Computed values

orthorhombic GdIrGe [Pnma] / r²SCAN / quadrupole coupling size (Ge) 19.9 MHz / highest NQR line (Ge) 3.31 MHz